First-principles data

DFT-PBEsol run on Na6AsPS4Se4 (space group P1, #1), biaxial ε∥ = +0.5%, (001) plane finished: maximum distance from S to its first-shell neighbors = 2.200 Å, lattice strain perpendicular to the (001) planes = -0.427 %
DFT-PBE run on Pb2SSe (space group Pmm2), -0.5% uniaxial strain along [010] finished: maximum distance from S to its first-shell neighbors = 3.224 Å, ⟨ε⊥⟩ = 0.059 %
PBE+D3(BJ) run on ZrPtS4 (space group C2/m, #12), biaxial ε∥ = -1.5%, (100) plane finished: maximum distance from S to its first-shell neighbors = 2.555 Å, lattice strain perpendicular to the (100) planes = 1.131 %
DFT-PBE run on AgInSeS (space group I2_12_12_1, #24), biaxial ε∥ = +1%, (010) plane finished: maximum distance from S to its first-shell neighbors = 2.566 Å, lattice strain perpendicular to the (010) planes = -1.376 %